alpha-Al2O3, Ru_Al defect, charge +2, spin 3/2, about C3 symmetry, nucleus: Al with 6 O at 1.84 to 1.96 Å, 3.33 Å from the atom with the most spin, mean of 3 alike
functional: PBEsol on HSE06 geometries
remark: the isotropic part lacks core polarization
a_iso(²⁷Al): 2.29 MHz
b(²⁷Al) = (A∥ − A_iso)/2: 0.86 MHz

monoclinic HfO2 (P21/c), Ca on Hf's site next to interstitial Li, charge 0, spin 1/2, about C1 symmetry, nucleus: Hf with 7 O at 2.07 to 2.17 Å, 2.07 Å from the atom with the most spin
functional: PBEsol on HSE06 geometries
remark: this charge is never the stable one; the isotropic part lacks core polarization
¹⁷⁷Hf Fermi contact hyperfine interaction: -16.6 MHz
dipolar ¹⁷⁷Hf hyperfine coupling constant T (A∥ = a_iso + 2T): 0.58 MHz

a-In-Ga-O (cation ratio In:Ga = 2:1), Ga atom (bonded to 6 O; 3.94 Å from the defect) at interstitial H (charge -1; as H on metal; nearest metals In at 1.9 Å, In at 1.9 Å, Ga at 2.6 Å, In at 3.2 Å and Ga at 3.3 Å)
functional: HSE06 on r2SCAN geometries
remark: such values missed their lab check; a learned potential made the glass; usually not the lowest form at this charge; includes a lasting rearrangement of the glass
⁷¹Ga C_Q: -13.0 MHz

monoclinic ZrO2 (P21/c), Hf on Zr's site next to N on O's site, charge 0, spin 1/2, on the O site with 3 Zr at a mean 2.09 Å, about C1 symmetry, nucleus: O with 3 Zr at 2.17 to 2.27 Å and 1 Hf at 2.24 Å, 2.96 Å from the atom with the most spin
functional: PBEsol on HSE06 geometries
remark: this charge is never the stable one
isotropic hyperfine parameter a for ¹⁷O: -3.83 MHz
anisotropic ¹⁷O hyperfine coupling constant b (A∥ = a + 2b): -2.78 MHz
¹⁷O quadrupolar coupling constant CQ: -0.88 MHz
Voronoi spin population of the atom: 0.018 electrons

protolytic elimination of HF from W(NH2)3F3 + NH3 to form W(NH2)4F2 in the gas phase
functional: ωB97X-D3(BJ)
ΔS_rxn at 298 K and 1 bar: -2.8 J/(mol K)
reaction zero-point energy change ΔE_ZPE: -4.3 kJ/mol

periclase (MgO), Cu_Mg defect, charge 0, spin 1/2, about D4h symmetry
functional: DD-PBE0 on HSE06 geometries
spin population summed over all Cu atoms: 0.81 electrons
spin population summed over all Mg atoms: 0.00 electrons
spin population summed over all O atoms: 0.19 electrons

galena (PbS) (Fm-3m), Rh on Pb's site
functional: HSE06 hybrid DFT
remark: a further charge may be stable; this method missed its lab check
upper limit of the stable charge-state range: 1 e

Al2SbAs (P-4m2, No. 115), N_As defect, ordered alloy, elemental reference states for all atomic chemical potentials
functional: HSE06 hybrid DFT
remark: not checked against measurements
energy of defect formation with the Fermi level at the gap centre: 0.89 eV
thermodynamically stable charge state at EF = E_VBM + Eg/2: 0.00 e
formation energy in the 0 charge state with the Fermi level at the valence band maximum: 0.89 eV

substitutional Sn on the Ir site at the Σ3 (112)[1-10] symmetric tilt grain boundary of CsCl-type IrAl, area per solute atom of 0.88 nm²
functional: RPBE
remark: not checked against measurements
Rice-Wang change in work of separation per solute atom, solute at its most stable site on either fracture surface (negative if embrittling): -4.25 eV

step SiH4* → SiH3* + H* on hfac-precovered Ru(0001) (1.3 hfac/nm²), 1.59 nm² cell, hfac: hexafluoroacetylacetonate
functional: rev-vdW-DF2
remark: this method missed its lab check on clean surfaces' barriers; no saddle, as the path falls straight to the products; a reactant or product has no intact minimum
ΔE from the separately adsorbed products to the top of the proposed path: 0.28 eV
apparent barrier along the proposed path, referenced to the gas-phase reactant: -2.96 eV

amorphous InGaZnO4 with 6.9 OH/nm², band of the bend of OH bonded to Ga (the lower in wavenumber of 2 such; one mode per cell) at the reacting site after the step O-H* + O-AlMe2* → (O)2AlMe* + CH4 (earlier: AlMe3 monomer binds at O-H and loses Me as CH4), cell covering 1.2 square nanometres
functional: DFT (PBEsol)
remark: not checked against measurements; one small patch, and a learned potential made the glass; another conformer than in r2SCAN+rVV10; the product may have lower forms; rough, from few k-points
in-plane IR intensity per cell (x + y): 75 km/mol

shorted thin-film capacitor of wurtzite-structured Zn0.67Mg0.33O(0001) with C-terminated TaC(111) as top and bottom electrodes, thickness: 8 cation planes, alloy ordering: zigzag chains of the minority cation, electrodes: B1 TaC strained to the film, model: abrupt, single-domain, interface: the one P points away from
functional: r2SCAN+rVV10
remark: not checked against measurements
vertical distance between the outermost film cations and the electrode's surface plane: 2.03 angstrom
Δz_buckling (first electrode layer): 0.00 angstrom
net Bader charge on the half of the electrode adjacent to the interface: 2.11 e/nm²
⟨q_Bader⟩ of the film's outermost O atoms: -1.25 e
maximum height of the film's O atoms above its outermost cation plane: 0.52 angstrom

elementary step CH3CH2CH2* + * → CH3CH2CH* + H* on Ir(100)
functional: rev-vdW-DF2
stretched C-H bond length in the TS geometry (bond breaking): 1.53 angstrom
modulus of the imaginary harmonic frequency of the transition structure on a rigid slab: 678 cm⁻¹
total net Bader charge of the adsorbed species in the TS geometry: -0.07 e
ΔE_ZPE‡ for the forward reaction: -0.10 eV

anatase TiO2:In,Cl (1 In replacing Ti, 1 Cl replacing O, 16-formula-unit cell), most stable configuration found, fully relaxed, Pm symmetry, ideal anatase axes, a ≤ b
functional: r2SCAN+rVV10
remark: not checked against measurements; the cell is polar, so this may be a frozen ferroelectric's response; includes local shifts around the defects
polarization P from ionic displacements and formal charges: 4.8 μC/cm²

the reaction SiH2I2* → SiHI2* + H* on Ni-terminated δ-Ni2Si(100) (axes b < a < c) precovered with 13.4 Si per nm², 1.05 nm² cell
functional: RPBE//rev-vdW-DF2
remark: the surface itself rearranges; it binds differently on the clean surface
transition-state energy relative to that on the clean surface, both referenced to the gas phase: 2.17 eV

bare Ge(001)-2×1 surface, reaction SiH3Cl(g) → SiH2Cl* + H* (dissociative adsorption; SiH2Cl goes to the Sn atom and H to the Ge atom) at neighbouring atoms of two dimers in one row (bare Ge and bare Sn), cell cross-section 2.56 nm² parallel to the surface
functional: transition-state theory on HSE06-D3(BJ)//r2SCAN+rVV10
remark: r2SCAN+rVV10 missed its lab check on barriers
log10 of the number of barrier crossings per second per free site from the gas at 1 Torr, 300 °C: -0.8
log10 of the number of barrier crossings per second per free site from the gas at 1 Torr, 400 °C: -0.4
log10 of the number of barrier crossings per second per free site from the gas at 1 Torr, 500 °C: -0.1
common logarithm of the rate constant in s⁻¹ for the adsorbed reactant to cross the barrier at 300 °C: 5.1
common logarithm of the rate constant in s⁻¹ for the adsorbed reactant to cross the barrier at 400 °C: 6.1
common logarithm of the rate constant in s⁻¹ for the adsorbed reactant to cross the barrier at 500 °C: 6.8

amorphous In-Ga-Zn oxide (In:Ga:Zn = 1:4:1), O atom (bonded to 3 Ga; 3.31 Å from the defect) at an O vacancy (charge +2; the missing O was bonded to 2 Ga and 1 Zn; nearest metals Ga at 1.9 Å, Zn at 2.1 Å, Ga at 2.6 Å, Ga at 3.4 Å and Ga at 3.4 Å)
functional: r2SCAN meta-GGA
remark: such values missed their lab check; a learned potential made the glass; includes a lasting rearrangement of the glass
¹⁷O quadrupolar coupling constant C_Q: 4.58 MHz
quadrupolar asymmetry parameter ηQ: 0.60

H diffusion toward the bulk at the Mo(111) surface, adsorbed hydrogen at 15.5 atoms/nm² (8 per cell), the least strongly bound atom entering from its preferred surface site to the preferred site 0–2.15 Å deep, co-adsorbates left on the surface, classical over-barrier hopping without tunneling
functional: BEEF-vdW + harmonic transition-state theory on rescaled rev-vdW-DF2 geometries and vibrations
remark: not checked against measurements; a lower route may have been missed; rough, as the saddle is mainly a motion of other atoms
log10 k (k in s⁻¹) at 200 °C: 3.3
log10 k (k in s⁻¹) at 300 °C: 5.0
log10 k (k in s⁻¹) at 400 °C: 6.2

a 6-atom Pt cluster on monolayer MoTe2, lowest form found, unreacted with the surface
functional: rev-vdW-DF2
remark: the same calculation in r2SCAN+rVV10 missed its lab check; rests on an intact structure that is metastable against reacting with the surface
Eb/n relative to isolated adatoms (positive = attractive): 0.63 eV
energy cost of splitting off one atom as an isolated adatom: 0.88 eV
formation energy per metal atom (reference: bulk metal): 1.76 eV
ΔE of fission into supported clusters of size 4 and 2: 1.60 eV
ΔE of fission into supported clusters of size 3 and 3: 2.05 eV

Pca2₁ ZrO2 with 3.12% Zn on cation sites, compensated by vacancies on 1.56% of O sites, polar-phase (001) in-plane lattice, ε∥ = 0%, this phase in its lowest-energy epitaxial orientation, single quasirandom Zr31ZnO63 supercell
functional: DFT (PBEsol)
remark: not checked against measurements
computed energy band gap (counting any defect levels): 3.48 eV

wurtzite AlN (P63mc, No. 186), P_Al defect, net spin moment: 1 μB for charge +1, 0 μB for charge 0, metastable defect configuration for charge +1
functional: HISS + one-dimensional multiphonon theory with HSE06 coupling
remark: one charge is never the lowest (negative U); depends on where the coupling is taken; such values missed their lab check badly, and real capture can be far faster
hole capture cross section by direct multiphonon emission at 300 K for the defect in charge state 0: 3.2e-22 cm²

rutile TiO2 supercell (8 formula units) containing 1 oxygen vacancy and 2 Sc substituting for Ti, lowest-energy arrangement considered, (101) film with in-plane lattice parameters fixed to those of RuO2, SG P1, axes as in ideal rutile
functional: DFT-LDA
remark: not checked against measurements; the film keeps a shear from its dopants' order; undoped rutile TiO2 comes out much too soft; includes local shifts around the defects
polarization P from ionic displacements and formal charges: 6.1 μC/cm²

SiHI2 on Si-terminated Mo3Si(110) with a preadsorbed CO density of 3.0 × 10¹⁴ cm⁻², 1.35 nm² of surface per periodic cell
functional: rev-vdW-DF2
remark: this method missed its lab check on clean surfaces; an adsorbed state may be short-lived
adsorption energy relative to that on the clean surface (positive = destabilized): -0.03 eV

reaction Rh(EtCp)(cod)* + O* → Rh(EtCp)* + cyclo[CH(O)CH2CH2CHCHCH2CH2CH]* on Rh(100), cod: 1,5-cyclooctadiene
functional: harmonic transition-state theory on rev-vdW-DF2
remark: this method missed its lab check on barriers; only an estimate, as no saddle converged
log10 of the reverse rate coefficient in s⁻¹ per surface site at 300 °C, for unit coverages of the reacting species: -28.4